DFT results

Within r2SCAN, orthorhombic BiCu3S4 (Pmn21) (at 300 K) is found to have a frequency below which heat is carried in 100 nm grains (50%) of 44 cm-1 and a frequency below which heat is carried in 100 nm grains (90%) of 125 cm-1.